DFT results

crystal	space group	system	functional	remark	result
wurtzite GaN	P63mc	Mn on Ga's site next to O on N's site, charge +1, spin 2, about Cs symmetry, nucleus: Ga with 4 N at 1.93 to 1.95 Å, 3.23 Å from the atom with the most spin, mean of 2 alike	HSE	the isotropic part lacks core polarization	principal ⁶⁹Ga hyperfine value (smallest in size) 13.8 MHz; principal ⁶⁹Ga hyperfine value (middle in size) 14.6 MHz; principal ⁶⁹Ga hyperfine value (largest in size) 17.6 MHz
interstitial F in amorphous Ga-Zn oxide (Ga:Zn = 1:2)	-	mean over 3 sites with 1 Ga + 2 Zn around the defect's anion	HSE	a learned potential made the glass; not checked against measurements; a lower hop is often missed; one hop doesn't show how mobile it is	lowest single-hop barrier (charge -1, F moves to another place) 0.99 eV
3C-silicon carbide	F-43m	C_Si–Al_Si center, 3C polytype, charge -1, Cs symmetry, local vibrational mode: the 2nd highest of 4, mostly of atoms other than the defect's C, in a phonon gap	r²SCAN	-	share of the mode's kinetic energy (on a C 1.68 Å from the defect's C) 0.39; share of the mode's kinetic energy (on a C 1.70 Å from the defect's C, the higher in share of 2 such) 0.11; share of the mode's kinetic energy (on a C 1.70 Å from the defect's C, the lower in share of 2 such) 0.11; share of the mode's kinetic energy (on the defect's C) 0.06
Cl substituting for Cu at the metastable form of the coincidence interface of Al-terminated θ-CuAl2(001) with Ta-terminated WC-type TaN(0001)	-	one solute atom per 1.08 nm², matched at 3:15 surface cells, rotated by 15°, TaN strained by 0.1% and -3.7%	GGA-PBEsol	not checked against measurements; an idealized interface, with no sites tried inside the TaN; the clean interface may be only metastable; may depend strongly on the coverage; the solute relaxes over 1 Å off that site	segregation energy from its most stable form, off the lattice sites beside an empty Cu site, in bulk CuAl2 (negative if bound) (most stable site) -1.89 eV
m-zirconia	-	Ru_Zr, charge 0, spin 1, about C1 symmetry, nucleus: Zr with 7 O at 2.05 to 2.26 Å, 3.17 Å from the atom with the most spin	r2SCAN on HSE06 geometries	hardly checked against measurements for such a metal; the isotropic part is numerically unsure by about 3 MHz; the isotropic part lacks core polarization; in a test radical the isotropic part was over 25% off the all-electron value	isotropic ⁹¹Zr hyperfine coupling a -9.95 MHz
hydroxylated hexagonal La2O3(0001), with 10.0 OH per nm²	-	reaction OH* + H2S → SH* + H2O (surface group's replacement), 1.20 nm² cell	ωB97M-V//r2SCAN+rVV10	not checked against measurements; the product isn't quite the equation's	reaction energy (from the separated reactants to the separated products) -0.32 eV; reaction energy (from the separated reactants to the adsorbed products, before desorption) -0.57 eV; desorption energy of the gaseous product 0.24 eV
MnCl2 (10-14)	-	reaction Mn* + 2 Cl* + CNCH3(g) → Mn vacancy + MnCl2(CNCH3)(g) at a top Mn atom (originally bonded to 5 Cl), 1.58 nm² cell	r2SCAN+rVV10	not checked against measurements	overall reaction energy per atom removed 1.81 eV
In2O3 in the amorphous state	-	O atom (bonded to 3 In; 3.71 Å from the defect) at interstitial H (charge -1; as a hydroxyl; nearest metals In at 2.4 Å, In at 2.6 Å, In at 2.6 Å, In at 2.9 Å and In at 2.9 Å)	r²SCAN	such values missed their lab check; a learned potential made the glass; it may ionize in a larger cell; metals trap two of the electrons, and in HSE06 such forms are almost never as stable as charge +1; includes a lasting rearrangement of the glass	quadrupole coupling C_Q of ¹⁷O 5.33 MHz; field-gradient asymmetry η 0.60
indium gallium zinc oxide	R3m	Ba_In	r2SCAN with HSE06 band edges	this method missed its lab check	highest stable charge 1 e
wurtzite zinc oxide	P63mc	technetium substitutional on zinc, charge +2, spin 1/2, about Cs symmetry, nucleus: O with 3 Zn at 2.02 Å and 1 Tc at 2.09 Å, 2.09 Å from the atom with the most spin	HSE	the ground state is unsure	quadrupole coupling eQVzz/h of ¹⁷O -2.13 MHz; field-gradient asymmetry η 0.62; net spin on the atom (in its Voronoi cell) 0.031 electrons; net p spin on the atom (in its PAW sphere) 0.016 electrons
amorphous CaMgSi2O6	-	one H2 molecule, at one cell's lowest site, centred 2.13 Å from the nearest atom of the undisturbed glass, closest contact H to O 2.17 Å	PBE0-D3(BJ) on r2SCAN+rVV10 geometries	not checked against measurements; a learned potential made the glass; bonds of the glass change	solution energy (from the free gas, negative if bound) 0.03 eV
Ru(0001) slab with an ordered (2×2) overlayer of O adatoms in threefold hcp positions (¼ monolayer)	-	intact adsorbed SiMe3(OH), coverage 0.99 per nm²	r2SCAN on r2SCAN+rVV10 geometries	-	work function with the adsorbate 4.26 eV
an extra Pb atom in organosilicate glass (SiCOH) with CH2 as a quarter of its bridges	-	charge +2, Fermi level at mid-gap, mean over cells' lowest sites	DD-PBE0 on r2SCAN geometries	not checked against measurements; the glass is a bond-switching model	solution energy (against a free Pb atom) 0.33 eV
zirconium nitride	Fm-3m	under a constant hydrostatic tension of 2 GPa, in tension along [111], other stresses relaxed, stress and strain counted from the hydrostatic state	r²SCAN	not checked against measurements; in r2SCAN an instability sets in before the peak	ideal tensile strength (first peak of the true stress) 91.1 GPa; engineering tensile strain at the peak stress 42.5 %
the aqueous conversion of [TiO(C4H6O5)(H2O)4]²⁺ (distorted octahedral, singlet, ligand bound by 1 carboxyl O, protonated at alcohol O and carboxyl O ×2) to [Ti(C4H4O5)(H2O)4]²⁺ (octahedral, singlet, ligand bound by 1 alcohol O and 1 carboxyl O, protonated at carboxyl O)	-	balanced by liquid water; ligand, in any protonation state: L-malate	LC-ωPBE-D3(BJ)/SMD//B3LYP-D4 with no outer waters	not checked against measurements	standard Gibbs energy change at 25 °C -4.3 kJ/mol
amorphous multicomponent oxide with In, Ga and Zn cations in a mole ratio of 1:1:4	-	O atom (bonded to 1 Ga and 3 Zn; to 1 Ga and 2 Zn without the defect; 2.41 Å from the defect) at an O vacancy with one H 3.4 Å away (charge -1; as H on metal; the missing O was bonded to 1 Ga and 2 Zn; the metals nearest to the vacant site are Zn at 1.6 Å, Zn at 1.7 Å, Zn at 2.1 Å, Zn at 2.2 Å and Zn at 3.3 Å)	r²SCAN	such values missed their lab check; a learned potential made the glass; it may ionize in a larger cell; metals trap two of the electrons, and in HSE06 such forms are almost never as stable as charge +1; includes a lasting rearrangement of the glass	quadrupole coupling C_Q of ¹⁷O 2.01 MHz; field-gradient asymmetry η 0.86